First-principles data

Within HSE, tetragonal PtCu3 (100) (space group No. 139) (3.7-Å-thick slab) (remark: doubtful: it includes the strain energy of another functional's geometry) is found to have a specific surface energy of 1.59 J/m^2.

orthorhombic Ti3Mo2Pt (010) (space group No. 65) (19.9-Å-thick slab) was studied in MACE-MPA-0 (machine-learned potential), where its specific surface energy equals 1.95 J/m^2.

orthorhombic La5NiTe2 (010) (space group No. 55) (18.8-Å-thick slab) was studied in GGA-PBEsol, where its specific surface energy equals 0.82 J/m^2.

Experimentally, the (110) surface of InP (F-43m) has a surface energy of 0.86 J/m² (single crystal, (110) face, indentation bend fracture). Within HSE, zinc-blende indium(III) phosphide (110) (18.7-Å-thick slab) is found to have a specific surface energy of 0.69 J/m^2.

Within r²SCAN, monoclinic Hf2NbWC4 (010) (space group No. 12) (6.3-Å-thick slab) is found to have a specific surface energy of 3.26 J/m^2.

Within PET-OMat-S (machine-learned potential), orthorhombic TaRu (010) (space group No. 65) (10.1-Å-thick slab) is found to have a specific surface energy of 2.70 J/m^2.

Within HSE, monoclinic FeTeO3F (001) (space group No. 14) (18.5-Å-thick slab) (remark: not the ground state) is found to have a specific surface energy of 1.29 J/m^2.

monoclinic CoCu5Al4 (010) (space group No. 12) (4.0-Å-thick slab) was studied in PET-OMat-S (machine-learned potential), where its specific surface energy equals 1.33 J/m^2.

Within r2SCAN+D3(BJ)-ATM, double perovskite calcium magnesium tungstate (010) (11.1-Å-thick slab) is found to have a specific surface energy of 1.68 J/m^2.

rhombohedral ZrTiC2 (11-20) (space group No. 166) (8.0-Å-thick slab) was studied in r²SCAN, where its specific surface energy equals 3.49 J/m^2.

monoclinic ZrWMoN2 (010) (space group No. 9) (10.4-Å-thick slab) was studied in PET-MAD-S 1.6 (machine-learned potential), where its specific surface energy equals 2.56 J/m^2.

Within PET-MAD-S 1.6 (machine-learned potential), orthorhombic Na3Ca2TaO6 (001) (space group No. 70) (9.8-Å-thick slab) is found to have a specific surface energy of 1.13 J/m^2.

Within AM05, orthorhombic Ag2Cu3Al8 (110) (space group No. 65) (6.8-Å-thick slab) (remark: doubtful: it includes the strain energy of another functional's geometry) is found to have a specific surface energy of 1.22 J/m^2.

rhombohedral RuIr3 (11-20) (space group No. 166) (8.1-Å-thick slab) was studied in optB86b-vdW (remark: doubtful: it includes the strain energy of another functional's geometry), where its specific surface energy equals 3.39 J/m^2.

The (001) surface of W2Mo (space group I4/mmm) (9.4 Å film) was studied in r²SCAN, where its specific surface energy equals 4.36 J/m^2.

Within GGA-PBEsol, cubic copper(I) oxide (311) (space group No. 224) (5.1-Å-thick slab) is found to have a specific surface energy of 0.69 J/m^2.

rhombohedral Au3ZnSn3 (11-20) (space group No. 148) (7.9-Å-thick slab) was studied in HSE (remark: doubtful: it includes the strain energy of another functional's geometry), where its specific surface energy equals 0.47 J/m^2.

Within GGA-PBEsol, hexagonal Zr3Ir2RhAl3 (10-10) (space group No. 189) (6.1-Å-thick slab) is found to have a specific surface energy of 2.25 J/m^2.

Within HSE, monoclinic Ca2NbN3 (001) (space group No. 15) (10.5-Å-thick slab) is found to have a specific surface energy of 1.37 J/m^2.

Within HSE12s, orthorhombic Ca2Ni (010) (space group No. 62) (5.9-Å-thick slab) (remark: doubtful: it includes the strain energy of another functional's geometry) is found to have a specific surface energy of 0.63 J/m^2.

tetragonal MgCo4Ge6 (001) (space group No. 121) (4.3-Å-thick slab) was studied in GGA-PBEsol, where its specific surface energy equals 1.69 J/m^2.

tetragonal TiRh5Ga4 (110) (space group No. 123) (8.3-Å-thick slab) was studied in HSE12s (remark: doubtful: it includes the strain energy of another functional's geometry), where its specific surface energy equals 1.70 J/m^2.

The (010) surface of CdPbAsP (space group Cc) (4.3 Å film) was studied in WC (remark: doubtful: it includes the strain energy of another functional's geometry), where its specific surface energy equals 0.51 J/m^2.

Within MACE-MPA-0 (machine-learned potential), hexagonal IrZnIn2 (0001) (space group No. 194) (8.6-Å-thick slab) is found to have a specific surface energy of 0.66 J/m^2.